DFT results

MACE-MPA-0+D3(BJ) (machine-learned potential) predicts that Pt₂HfS₆ in P3̄1m, No. 162 has a shear modulus (VRH average) of 15.19 GPa, a Hill-averaged Young's modulus of 40.79 GPa, an elastic stiffness coefficient c11 of 109.5 GPa, an elastic stiffness coefficient c12 of 56.96 GPa, an elastic stiffness coefficient c13 of 27.30 GPa and an elastic stiffness coefficient c33 of 34.03 GPa.
GGA-PBEsol gives B₄As₃N in P4̄3m, No. 215 a shear modulus (VRH average) of 148.1 GPa, a Hill-averaged Young's modulus of 344.1 GPa, an elastic stiffness coefficient c11 of 329.4 GPa, an elastic stiffness coefficient c12 of 89.46 GPa, an elastic stiffness coefficient c44 of 170.5 GPa and a VRH Poisson's ratio of 0.162.
MACE-MPA-0+D3(BJ) (machine-learned potential) gives C₂H₈Cl₂N₄Te₂Zn in P1̄, No. 2 a shear modulus (VRH average) of 5.37 GPa, a Hill-averaged Young's modulus of 14.12 GPa and a VRH Poisson's ratio of 0.315.
MACE-MPA-0 (machine-learned potential) predicts that Ga₃InAsSb₃ in Amm2, No. 38 has a shear modulus (VRH average) of 23.90 GPa, a Hill-averaged Young's modulus of 61.37 GPa, a VRH Poisson's ratio of 0.284, an empirical-model Hv of 3.609 GPa, a longitudinal wave speed c_L in a polycrystal of 3.856 km s⁻¹ and an isotropic aggregate V_S of 2.118 km s⁻¹.
GGA-PBEsol gives AlRuCrHf in F4̄3m, No. 216 a shear modulus (VRH average) of 100.6 GPa, a Hill-averaged Young's modulus of 254.1 GPa, an elastic stiffness coefficient c11 of 288.0 GPa, an elastic stiffness coefficient c12 of 123.9 GPa, an elastic stiffness coefficient c44 of 115.3 GPa and a maximum atom-resolved spin moment of 2.754 μ_B.
r2SCAN meta-GGA gives VBa₂O₄ in I4/mmm, No. 139 a shear modulus (VRH average) of 50.56 GPa, a Hill-averaged Young's modulus of 129.4 GPa, an elastic stiffness coefficient c11 of 182.4 GPa, an elastic stiffness coefficient c12 of 54.86 GPa, an elastic stiffness coefficient c13 of 60.22 GPa and an elastic stiffness coefficient c33 of 166.6 GPa.
GGA-PBEsol predicts that ordered Mg₀.₅Cd₀.₅Se in P4̄m2, No. 115 has a shear modulus (VRH average) of 15.12 GPa, a Hill-averaged Young's modulus of 41.22 GPa, an elastic stiffness coefficient c11 of 76.12 GPa, an elastic stiffness coefficient c12 of 31.63 GPa and an elastic stiffness coefficient c13 of 44.16 GPa.
MACE-MPA-0 (machine-learned potential) gives Mo₂CsScO₈ in P3̄m1, No. 164 a shear modulus (VRH average) of 16.11 GPa, a Hill-averaged Young's modulus of 39.13 GPa, an elastic stiffness coefficient c11 of 75.44 GPa, an elastic stiffness coefficient c12 of 30.38 GPa, an elastic stiffness coefficient c13 of 9.75 GPa and an elastic stiffness coefficient c33 of 17.03 GPa.